Simulation summary

Q: What does ωB97M-V//r2SCAN+rVV10 with a CCSD(T) cluster correction give for the reaction SnH3* → SnH* + H2(g) (elimination from an adsorbed fragment; the group's H leaves with one of its own H atoms) at two bonded surface atoms (Si-SnH3 and Si-H) on otherwise H-covered Si(110) (1.25 nm² cell) (remark: not checked against measurements; a higher saddle may lie on the way; the surface rearranged as it relaxed)?
A: The energy barrier is 1.52 eV and the reverse activation barrier measured from the adsorbed final state is 1.04 eV.

Q: What does RPBE//r2SCAN+rVV10 give for the ligand transfer F* + HBr → Br* + HF, which hands Br to a top Zr atom (originally bonded to 5 F and 3 O) on F-covered monoclinic ZrO2(-111), 18.0 F atoms/nm² (1.33 nm² cell) (remark: r2SCAN+rVV10 missed its lab check on barriers; no saddle was found; the ligand ends on another atom; the starting site has a lower form; the surface is metastable, as it has a lower form)?
A: The activation energy from the adsorbed state is 0.48 eV.

Q: What does RPBE//r2SCAN+rVV10 give for the reaction O-SiMe2(NMe2)* + MeOH → O-SiMe2(OMe)* + HNMe2 (co-reactant's ligand exchange; following O-H* + SiMe2(NMe2)2 → O-SiMe2(NMe2)* + HNMe2; the grafted Si is bonded to one O of the surface) on hydroxylated α-cristobalite SiO2(101) with 4.9 single silanols per nm² (1.63 nm² cell) (remark: r2SCAN+rVV10 missed its lab check on barriers; a higher saddle may lie on the way)?
A: The activation energy from the adsorbed state is 1.61 eV and the ETS relative to separated reactants is 1.35 eV.

Q: What does HSE06-D3(BJ)//r2SCAN+rVV10 give for the reaction N-Hf(NEtMe)3* + NH3 + NH3 → N-Hf(NH2)(NEtMe)2* + HNEtMe + NH3 (co-reactant's ligand exchange; following N-H* + Hf(NEtMe)4 → N-Hf(NEtMe)3* + HNEtMe; the grafted Hf is bonded to one NH and one NH2 of the surface) on β-Si3N4(0001) with 6.0 NH2 and 6.0 NH per nm² (1.50 nm² cell) (remark: r2SCAN+rVV10 missed its lab check on barriers)?
A: The activation energy from the adsorbed state is 0.99 eV, the ETS relative to separated reactants is 0.10 eV, the reverse activation barrier measured from the adsorbed final state is 0.56 eV and the Ea,overall incl. desorption (largest energy increase from any state to a later one) is 1.12 eV.